Ti₂Co₂GeSi in P-6; SCAN; DOS near E_F (about ±0.4 eV): 0.670 states/eV per atom
TiV₂NbO₈ in C2/m, +1.6% biaxial strain in the (010) plane; PBEsol; DOS near E_F (about ±0.4 eV): 0.477 states/eV per atom; spin polarisation of the electronic states near the Fermi level: 89.85 %; largest single-site spin moment (m_max): 1.319 μ_B
W3ZrSe8 in Pmm2, +0.5% uniaxial strain along [001]; PBE+D3(BJ); DOS near E_F (about ±0.4 eV): 0.315 states/eV per atom; total energy per atom referenced to zero strain: 0.218 meV/atom; σ_uniaxial (tensile > 0): 0.799 GPa
molybdenum diboride in P6/mmm, on the lattice of MnB2; PBEsol; DOS near E_F (about ±0.4 eV): 0.389 states/eV per atom
Sc₂Ge₃S₆ in R3m; rev-vdW-DF2; DOS near E_F (about ±0.4 eV): 0.187 states/eV per atom
Ge2Au2Te5 in P-3m1, P-3m1 order with 29% unlike pairs; rVV10; DOS near E_F (about ±0.4 eV): 0.469 states/eV per atom
SnTiSe4 in P-3m1; PBE+D3(BJ); DOS near E_F (about ±0.4 eV): 0.270 states/eV per atom
AgIn5S8 in F-43m; PBE (remark: doubtful); DOS near E_F (about ±0.4 eV): 0.049 states/eV per atom
Sn5CdO6 in Pmm2; r2SCAN+D3(BJ) (remark: doubtful); DOS near E_F (about ±0.4 eV): 0.110 states/eV per atom
NbW₃SSe₇ in P3m1, +2% uniaxial strain along [1-100]; LDA (remark: doubtful); DOS near E_F (about ±0.4 eV): 0.214 states/eV per atom
Mo2C in Pbcn, +1% biaxial strain in the (001) plane; PBEsol; DOS near E_F (about ±0.4 eV): 0.565 states/eV per atom
Co3Ni2Si10 in C2/m, +2% uniaxial strain along [001], other dimensions held; PBE; DOS near E_F (about ±0.4 eV): 0.244 states/eV per atom; total energy per atom referenced to zero strain: 4.922 meV/atom; σ_uniaxial (tensile > 0): 5.476 GPa
Ba₂YTi₃O₈ in P4/mmm; PBE; DOS near E_F (about ±0.4 eV): 0.320 states/eV per atom
MnFeSb in P4/nmm; LDA; DOS near E_F (about ±0.4 eV): 0.937 states/eV per atom; largest single-site spin moment (m_max): 2.912 μ_B
TiTaNbCo₉ in P4mm; MS2; DOS near E_F (about ±0.4 eV): 0.625 states/eV per atom
Ta2Hf3Si in P63/mmc; MS2; DOS near E_F (about ±0.4 eV): 0.802 states/eV per atom
WMoTa₂S₈ in P3m1; r2SCAN; DOS near E_F (about ±0.4 eV): 0.313 states/eV per atom
NbSi₅C₆ in P3m1, +0.8% biaxial strain in the (0001) plane; r2SCAN; DOS near E_F (about ±0.4 eV): 0.179 states/eV per atom; total energy per atom referenced to zero strain: 2.541 meV/atom; avg. in-plane stress (+ = tension): 4.386 GPa
W₂MoReS₈ in P-6m2; GFN1-xTB (tight binding) (remark: doubtful: it relaxed to a cell whose proportions differ from the given one's by over 8%); DOS near E_F (about ±0.4 eV): 0.204 states/eV per atom
Hf₃Mo₃CN₅ in P3m1; AM05; DOS near E_F (about ±0.4 eV): 0.493 states/eV per atom
Hf2Si4C5 in R-3m; rev-vdW-DF2; DOS near E_F (about ±0.4 eV): 0.194 states/eV per atom
Fe₆PtNi₅ in P4/mmm, +1.6% uniaxial strain along [110]; PBE; DOS near E_F (about ±0.4 eV): 0.802 states/eV per atom; spin polarisation of the electronic states near the Fermi level: -52.51 %; largest single-site spin moment (m_max): 2.722 μ_B; total energy per atom referenced to zero strain: 1.288 meV/atom; σ_uniaxial (tensile > 0): 2.197 GPa
pyrite-type platinum diantimonide; LDA; DOS near E_F (about ±0.4 eV): 0.167 states/eV per atom
W₂Hf₂S₇Se in Pm; r2SCAN+D3(BJ); DOS near E_F (about ±0.4 eV): 0.472 states/eV per atom